DFT results

Pt1 Rh1 (#141) was studied in r²SCAN, where its density of states at the Fermi level equals 1.57 per eV per atom.

Within r²SCAN, Al2 Au10 Sr1 (#69) is found to have a density of states at the Fermi level of 0.26 per eV per atom.

Co2 Fe1 Zr1 (#166) was studied in r²SCAN, where its density of states at the Fermi level equals 0.99 per eV per atom.

Within r²SCAN, Ti<sub>2</sub>C (dititanium carbide) (#60) is found to have a density of states at the Fermi level of 0.64 per eV per atom.